Relaxed structures from a DFT study of interstitial Zr at the Lomer edge dislocation in Si (Fd-3m)

They can include metastable forms and reference structures, such as a clean host or a free molecule. Learned potentials proposed many of the starting structures, and made any amorphous part.

The defect in the dipole's cell (Si560Zr, charge +1, net moment 0.3 μB), relaxed in r2SCAN:
561
Lattice="19.118 -19.3038 -1.9265 19.1181 19.3038 1.9234 0 0 15.3992" pbc="T T T"
Si 19.291 -17.161 0.048
Si 17.453 -15.788 0.027
Si 21.282 -15.809 0.016
Si 15.897 -11.684 -0.002
Si 19.636 -11.729 0.001
Si 23.473 -11.725 0
Si 12.13 -11.565 -0.002
Si 25.446 -10.371 -0.001
Si 10.198 -10.298 -0.001
Si 14.052 -10.297 -0.001
Si 17.783 -10.319 -0.001
Si 21.554 -10.338 -0.001
Si 8.269 -6.474 0
Si 12.11 -6.476 -0.001
Si 15.817 -6.312 -0.002
Si 19.515 -6.195 -0.003
Si 23.37 -6.174 -0.002
Si 27.293 -6.073 -0.003
Si 31.151 -6.122 -0.003
Si 10.192 -5.239 0
Si 6.488 -5.021 0
Si 13.893 -5.023 -0.001
Si 33.181 -4.888 -0.002
Si 17.568 -4.813 -0.002
Si 21.376 -4.806 -0.002
Si 25.251 -4.748 -0.003
Si 29.225 -4.618 -0.003
Zr 33.8 -1.823 -0.003
Si 9.018 -1.245 -0.001
Si 11.395 -1.249 0
Si 5.458 -0.757 0
Si 14.972 -0.763 -0.002
Si 31.446 -0.761 -0.004
Si 1.631 -0.694 0
Si 18.839 -0.707 -0.002
Si 22.708 -0.667 -0.002
Si 26.65 -0.549 -0.003
Si 36.302 -0.451 -0.003
Si 18.903 -18.539 1.945
Si 17.614 -14.454 1.947
Si 21.429 -14.459 1.942
Si 19.556 -13.082 1.937
Si 23.419 -13.114 1.932
Si 15.832 -12.995 1.925
Si 10.192 -9.018 1.924
Si 14.046 -9.014 1.923
Si 17.777 -8.984 1.924
Si 21.543 -8.953 1.925
Si 29.281 -8.96 1.934
Si 25.432 -8.944 1.926
Si 8.262 -7.749 1.925
Si 12.124 -7.749 1.924
Si 15.889 -7.623 1.924
Si 19.619 -7.56 1.924
Si 23.457 -7.57 1.925
Si 27.35 -7.505 1.931
Si 10.2 -3.995 1.925
Si 6.599 -3.722 1.925
Si 13.803 -3.724 1.924
Si 17.375 -3.457 1.922
Si 33.179 -3.51 1.941
Si 21.192 -3.436 1.923
Si 25.115 -3.352 1.923
Si 8.518 -2.477 1.924
Si 11.887 -2.478 1.927
Si 5.017 -2.088 1.924
Si 15.396 -2.094 1.924
Si 19.186 -2.049 1.924
Si 23.03 -2.021 1.924
Si 26.995 -1.908 1.928
Si 35.82 -1.803 1.868
Si 7.959 1.9 1.927
Si 12.451 1.895 1.925
Si 3.973 2.037 1.93
Si 16.448 2.023 1.924
Si 20.305 2.055 1.924
Si 24.105 2.098 1.923
Si 34.629 2.132 1.934
Si 31.033 2.446 1.93
Si 27.618 2.491 1.933
Si 10.202 3.113 1.926
Si 14.345 3.343 1.925
Si 6.067 3.351 1.927
Si 18.291 3.439 1.925
Si 22.12 3.461 1.924
Si 25.697 3.731 1.93
Si 32.961 3.694 1.91
Si 29.341 3.972 1.921
Si 8.252 7.475 1.925
Si 12.126 7.478 1.924
Si 16.034 7.572 1.924
Si 19.875 7.567 1.924
Si 23.608 7.626 1.924
Si 27.383 7.739 1.921
Si 10.182 8.912 1.924
Si 14.049 8.93 1.924
Si 17.95 8.962 1.924
Si 21.719 8.991 1.924
Si 25.459 9.007 1.923
Si 23.674 12.998 1.924
Si 16.076 13.143 1.924
Si 19.957 13.126 1.924
Si 18.087 14.521 1.924
Si 21.925 14.5 1.924
Si 29.158 -3.204 1.956
Si 31.297 -2.029 1.979
Si 17.397 -15.841 3.847
Si 15.892 -11.682 3.849
Si 12.13 -11.568 3.847
Si 10.199 -10.3 3.848
Si 17.781 -10.318 3.85
Si 12.11 -6.475 3.849
Si 15.819 -6.31 3.848
Si 19.518 -6.193 3.848
Si 23.379 -6.168 3.849
Si 10.192 -5.238 3.85
Si 13.894 -5.023 3.85
Si 17.57 -4.812 3.848
Si 21.382 -4.805 3.849
Si 9.008 -1.244 3.85
Si 14.971 -0.763 3.849
Si 18.84 -0.707 3.849
Si 22.712 -0.667 3.849
Si 31.929 -0.592 3.815
Si 12.842 0.546 3.85
Si 3.622 0.679 3.85
Si 16.782 0.67 3.85
Si 20.654 0.712 3.849
Si 34.103 0.763 3.816
Si 28.118 1.235 3.843
Si 30.501 1.222 3.85
Si 14.219 4.74 3.85
Si 18.109 4.809 3.849
Si 21.925 4.817 3.849
Si 33.029 5.006 3.836
Si 29.323 5.226 3.843
Si 16.109 6.17 3.85
Si 19.974 6.199 3.849
Si 27.401 6.463 3.845
Si 31.246 6.461 3.844
Si 21.716 10.328 3.848
Si 25.454 10.291 3.847
Si 14.041 10.364 3.85
Si 17.948 10.355 3.848
Si 16.021 11.735 3.846
Si 23.611 11.683 3.848
Si 19.871 11.753 3.847
Si 18.345 15.896 3.836
Si 22.153 15.857 3.847
Si 20.353 17.268 3.846
Si 19.233 -17.216 3.865
Si 21.241 -15.842 3.856
Si 19.636 -11.724 3.858
Si 23.476 -11.72 3.854
Si 25.449 -10.368 3.854
Si 14.049 -10.295 3.85
Si 21.555 -10.335 3.854
Si 8.271 -6.476 3.85
Si 27.308 -6.073 3.866
Si 31.228 -6.073 3.864
Si 6.491 -5.022 3.85
Si 33.292 -4.789 3.897
Si 25.266 -4.746 3.851
Si 29.251 -4.629 3.878
Si 11.387 -1.245 3.85
Si 5.427 -0.758 3.852
Si 1.562 -0.695 3.851
Si 35.972 -0.587 3.858
Si 26.648 -0.548 3.851
Si 7.558 0.55 3.851
Si 24.523 0.766 3.85
Si 10.199 4.572 3.851
Si 6.181 4.746 3.853
Si 25.603 5.028 3.853
Si 8.236 6.033 3.853
Si 12.156 6.033 3.851
Si 23.678 6.316 3.851
Si 12.086 11.779 3.866
Si 18.862 -18.577 5.773
Si 17.581 -14.487 5.773
Si 21.414 -14.473 5.772
Si 19.535 -13.104 5.773
Si 23.407 -13.124 5.772
Si 15.827 -12.996 5.773
Si 10.194 -9.02 5.774
Si 14.046 -9.011 5.773
Si 17.777 -8.982 5.773
Si 21.549 -8.944 5.774
Si 25.437 -8.942 5.78
Si 29.295 -8.945 5.78
Si 8.264 -7.751 5.775
Si 12.124 -7.748 5.775
Si 15.89 -7.621 5.774
Si 19.62 -7.559 5.773
Si 23.464 -7.565 5.775
Si 27.355 -7.505 5.785
Si 10.193 -3.994 5.774
Si 6.585 -3.721 5.775
Si 13.8 -3.722 5.774
Si 17.379 -3.457 5.773
Si 21.205 -3.434 5.773
Si 25.151 -3.345 5.773
Si 33.463 -3.329 5.773
Si 29.293 -3.126 5.772
Si 8.506 -2.477 5.774
Si 11.881 -2.478 5.776
Si 4.992 -2.093 5.774
Si 15.396 -2.095 5.774
Si 19.192 -2.05 5.774
Si 23.049 -2.019 5.773
Si 35.584 -1.998 5.752
Si 27.047 -1.9 5.773
Si 31.557 -1.903 5.769
Si 7.948 1.897 5.776
Si 12.449 1.895 5.775
Si 3.951 2.029 5.776
Si 16.447 2.022 5.774
Si 20.304 2.055 5.773
Si 24.101 2.098 5.774
Si 34.524 2.089 5.759
Si 27.626 2.47 5.769
Si 31.01 2.463 5.77
Si 10.197 3.11 5.775
Si 6.053 3.345 5.775
Si 14.344 3.343 5.775
Si 18.29 3.438 5.775
Si 22.118 3.462 5.775
Si 25.705 3.719 5.773
Si 32.93 3.715 5.768
Si 29.321 3.98 5.768
Si 8.251 7.473 5.781
Si 12.128 7.479 5.776
Si 16.035 7.572 5.775
Si 19.875 7.568 5.773
Si 23.607 7.628 5.775
Si 27.383 7.738 5.771
Si 10.181 8.908 5.784
Si 14.052 8.932 5.776
Si 17.951 8.963 5.773
Si 21.719 8.992 5.774
Si 25.46 9.006 5.772
Si 23.679 12.996 5.773
Si 16.107 13.142 5.765
Si 19.967 13.127 5.768
Si 18.102 14.523 5.761
Si 21.93 14.497 5.77
Si 19.233 -17.216 7.68
Si 17.397 -15.841 7.698
Si 21.241 -15.842 7.688
Si 15.892 -11.682 7.697
Si 19.636 -11.725 7.687
Si 23.473 -11.725 7.692
Si 12.13 -11.568 7.7
Si 25.445 -10.377 7.695
Si 10.199 -10.3 7.7
Si 14.049 -10.296 7.697
Si 17.78 -10.319 7.696
Si 21.554 -10.337 7.692
Si 8.271 -6.475 7.699
Si 12.111 -6.474 7.699
Si 15.82 -6.31 7.698
Si 19.523 -6.192 7.697
Si 23.389 -6.165 7.698
Si 27.337 -6.045 7.698
Si 31.266 -6.04 7.697
Si 10.192 -5.238 7.7
Si 6.49 -5.022 7.7
Si 13.895 -5.022 7.699
Si 17.573 -4.812 7.698
Si 21.388 -4.804 7.697
Si 25.28 -4.742 7.697
Si 33.334 -4.736 7.697
Si 29.299 -4.583 7.697
Si 9.003 -1.245 7.699
Si 11.383 -1.244 7.7
Si 5.416 -0.762 7.699
Si 14.971 -0.763 7.698
Si 1.547 -0.702 7.699
Si 18.842 -0.707 7.698
Si 22.716 -0.667 7.697
Si 35.912 -0.659 7.696
Si 31.962 -0.552 7.696
Si 26.66 -0.548 7.697
Si 7.55 0.547 7.699
Si 12.841 0.545 7.699
Si 3.61 0.674 7.699
Si 16.782 0.67 7.699
Si 20.656 0.712 7.698
Si 24.528 0.765 7.698
Si 34.1 0.768 7.696
Si 28.122 1.239 7.697
Si 30.505 1.237 7.697
Si 10.197 4.57 7.699
Si 6.173 4.74 7.7
Si 14.219 4.74 7.7
Si 18.11 4.809 7.699
Si 21.924 4.819 7.699
Si 25.608 5.019 7.698
Si 33.021 5.013 7.696
Si 29.318 5.223 7.697
Si 8.231 6.027 7.701
Si 12.157 6.032 7.7
Si 16.109 6.169 7.699
Si 19.974 6.2 7.699
Si 23.681 6.311 7.699
Si 27.399 6.463 7.697
Si 31.237 6.463 7.697
Si 21.716 10.331 7.697
Si 25.456 10.291 7.698
Si 14.052 10.368 7.7
Si 17.952 10.356 7.697
Si 16.03 11.741 7.697
Si 23.613 11.682 7.698
Si 12.11 11.797 7.712
Si 19.873 11.757 7.695
Si 18.295 15.879 7.695
Si 22.122 15.85 7.697
Si 20.314 17.261 7.695
Si 18.903 -18.539 9.6
Si 17.613 -14.455 9.599
Si 21.427 -14.462 9.603
Si 19.555 -13.083 9.609
Si 23.417 -13.118 9.613
Si 15.831 -12.995 9.621
Si 10.193 -9.018 9.624
Si 14.047 -9.014 9.623
Si 17.778 -8.984 9.621
Si 21.545 -8.952 9.619
Si 25.434 -8.946 9.614
Si 29.294 -8.947 9.614
Si 8.263 -7.75 9.624
Si 12.125 -7.749 9.624
Si 15.89 -7.623 9.622
Si 19.621 -7.56 9.621
Si 23.461 -7.57 9.619
Si 27.353 -7.508 9.609
Si 10.192 -3.993 9.624
Si 6.585 -3.721 9.624
Si 13.8 -3.722 9.623
Si 17.379 -3.457 9.622
Si 21.205 -3.434 9.622
Si 25.151 -3.344 9.621
Si 33.463 -3.33 9.621
Si 29.293 -3.126 9.622
Si 8.506 -2.477 9.624
Si 11.881 -2.478 9.624
Si 4.991 -2.093 9.625
Si 15.396 -2.095 9.623
Si 19.192 -2.05 9.623
Si 23.049 -2.02 9.622
Si 35.583 -1.998 9.641
Si 27.047 -1.9 9.621
Si 31.556 -1.903 9.624
Si 7.948 1.897 9.622
Si 12.449 1.895 9.623
Si 3.95 2.027 9.622
Si 16.448 2.022 9.623
Si 20.304 2.055 9.623
Si 24.101 2.098 9.622
Si 34.523 2.088 9.634
Si 27.626 2.47 9.624
Si 31.01 2.463 9.624
Si 10.197 3.109 9.623
Si 6.051 3.343 9.622
Si 14.344 3.342 9.624
Si 18.29 3.438 9.624
Si 22.118 3.462 9.624
Si 25.705 3.719 9.623
Si 32.93 3.715 9.624
Si 29.321 3.98 9.625
Si 8.252 7.473 9.622
Si 12.131 7.479 9.623
Si 16.037 7.572 9.624
Si 19.875 7.569 9.624
Si 23.606 7.629 9.621
Si 27.383 7.738 9.623
Si 10.184 8.908 9.623
Si 14.056 8.932 9.623
Si 17.952 8.965 9.624
Si 21.718 8.994 9.622
Si 25.46 9.006 9.624
Si 23.68 12.996 9.623
Si 16.109 13.144 9.624
Si 19.973 13.12 9.624
Si 18.109 14.51 9.624
Si 21.929 14.494 9.623
Si 19.29 -17.163 11.498
Si 17.452 -15.789 11.519
Si 21.281 -15.81 11.53
Si 15.896 -11.684 11.547
Si 19.635 -11.73 11.543
Si 23.473 -11.726 11.543
Si 12.13 -11.565 11.548
Si 25.446 -10.373 11.542
Si 10.198 -10.298 11.549
Si 14.052 -10.298 11.548
Si 17.783 -10.319 11.546
Si 21.554 -10.339 11.544
Si 8.271 -6.475 11.549
Si 12.11 -6.475 11.548
Si 15.819 -6.312 11.547
Si 19.519 -6.194 11.546
Si 23.378 -6.171 11.544
Si 27.307 -6.075 11.528
Si 31.227 -6.074 11.53
Si 10.192 -5.239 11.549
Si 6.49 -5.022 11.55
Si 13.895 -5.024 11.547
Si 17.571 -4.813 11.547
Si 21.382 -4.806 11.546
Si 33.291 -4.789 11.497
Si 25.265 -4.748 11.542
Si 29.25 -4.63 11.516
Si 9.008 -1.244 11.548
Si 11.387 -1.245 11.549
Si 5.427 -0.758 11.547
Si 14.971 -0.763 11.548
Si 1.562 -0.695 11.548
Si 18.84 -0.707 11.547
Si 22.712 -0.666 11.546
Si 35.972 -0.587 11.535
Si 26.648 -0.548 11.543
Si 7.558 0.55 11.548
Si 12.842 0.546 11.548
Si 3.622 0.679 11.549
Si 16.782 0.67 11.548
Si 20.654 0.712 11.548
Si 24.523 0.766 11.546
Si 30.502 1.222 11.544
Si 10.199 4.57 11.547
Si 6.179 4.742 11.544
Si 14.22 4.74 11.548
Si 18.11 4.809 11.549
Si 21.925 4.818 11.548
Si 25.603 5.028 11.542
Si 8.234 6.028 11.544
Si 12.158 6.032 11.547
Si 16.11 6.169 11.549
Si 19.974 6.2 11.549
Si 23.677 6.317 11.545
Si 27.401 6.463 11.55
Si 31.246 6.46 11.549
Si 21.717 10.329 11.55
Si 25.455 10.291 11.548
Si 14.052 10.367 11.547
Si 23.612 11.683 11.549
Si 12.109 11.796 11.535
Si 22.122 15.85 11.549
Si 20.314 17.261 11.55
Si 31.929 -0.592 11.578
Si 34.102 0.763 11.577
Si 28.118 1.235 11.55
Si 33.028 5.006 11.556
Si 29.323 5.226 11.55
Si 17.952 10.356 11.551
Si 16.03 11.74 11.55
Si 19.874 11.756 11.552
Si 18.294 15.879 11.552
Si 29.157 -3.205 13.438
Si 31.296 -2.03 13.414
Si 19.094 -18.414 13.473
Si 17.609 -14.468 13.472
Si 21.424 -14.466 13.472
Si 19.55 -13.089 13.472
Si 23.416 -13.119 13.472
Si 15.835 -12.997 13.472
Si 10.192 -9.017 13.473
Si 14.047 -9.014 13.472
Si 17.778 -8.985 13.471
Si 21.544 -8.953 13.471
Si 29.281 -8.96 13.46
Si 25.431 -8.946 13.469
Si 8.262 -7.749 13.474
Si 12.125 -7.749 13.473
Si 15.89 -7.623 13.472
Si 19.619 -7.561 13.471
Si 23.457 -7.571 13.47
Si 27.349 -7.506 13.464
Si 10.2 -3.995 13.474
Si 6.599 -3.722 13.474
Si 13.803 -3.724 13.472
Si 17.376 -3.458 13.472
Si 33.177 -3.511 13.453
Si 21.192 -3.437 13.471
Si 25.115 -3.353 13.47
Si 8.518 -2.477 13.474
Si 11.887 -2.479 13.472
Si 5.017 -2.088 13.476
Si 15.396 -2.095 13.473
Si 19.186 -2.05 13.473
Si 23.03 -2.022 13.471
Si 26.995 -1.909 13.466
Si 35.82 -1.802 13.526
Si 7.958 1.9 13.471
Si 12.451 1.895 13.473
Si 3.972 2.036 13.469
Si 16.448 2.022 13.473
Si 20.305 2.055 13.472
Si 24.105 2.098 13.473
Si 34.628 2.131 13.459
Si 31.032 2.446 13.464
Si 27.618 2.492 13.46
Si 10.202 3.112 13.472
Si 6.066 3.35 13.47
Si 14.345 3.343 13.474
Si 18.291 3.439 13.474
Si 22.12 3.461 13.474
Si 25.697 3.731 13.466
Si 32.961 3.693 13.482
Si 29.341 3.972 13.472
Si 8.25 7.471 13.467
Si 12.128 7.478 13.471
Si 16.035 7.572 13.473
Si 19.875 7.568 13.474
Si 23.608 7.626 13.473
Si 27.383 7.739 13.474
Si 10.18 8.906 13.463
Si 14.052 8.932 13.472
Si 17.951 8.963 13.475
Si 21.72 8.991 13.475
Si 25.459 9.007 13.474
Si 23.678 12.997 13.473
Si 16.106 13.142 13.482
Si 19.967 13.127 13.479
Si 18.101 14.523 13.486
Si 21.929 14.498 13.477
Si 12.844 0.547 15.399
Si 7.576 0.553 15.399
Si 3.665 0.687 15.399
Si 16.782 0.67 15.399
Si 20.653 0.713 15.398
Si 24.523 0.762 15.398
Si 34.353 0.864 15.396
Si 28.073 1.274 15.396
Si 30.441 1.272 15.397
Si 10.199 4.571 15.398
Si 6.18 4.744 15.398
Si 14.219 4.74 15.399
Si 18.11 4.809 15.399
Si 21.926 4.817 15.398
Si 25.607 5.023 15.397
Si 33.029 5.012 15.396
Si 29.325 5.222 15.396
Si 8.236 6.032 15.397
Si 12.156 6.033 15.398
Si 16.109 6.169 15.399
Si 19.975 6.199 15.399
Si 23.681 6.313 15.398
Si 27.403 6.46 15.397
Si 31.244 6.462 15.396
Si 21.716 10.329 15.399
Si 25.454 10.293 15.398
Si 14.041 10.363 15.398
Si 17.948 10.355 15.4
Si 16.021 11.735 15.401
Si 23.611 11.684 15.399
Si 12.086 11.778 15.381
Si 19.871 11.754 15.401
Si 18.345 15.895 15.411
Si 22.153 15.857 15.4
Si 20.352 17.268 15.4
